Q: What does MACE-MPA-0 (machine-learned potential) give for Na2ZrSeO6 in R-3?
A: The bulk elastic modulus is 135 GPa.